Calculated properties

## MoRhV (space group No. 129)
DFT-r2SCAN results
Re(ε) at 633 nm: 0.80
ε″(633 nm): 40

## InSc₂Si (space group No. 38)
DFT-r2SCAN results
Re(ε) at 633 nm: 7.6
ε″(633 nm): 15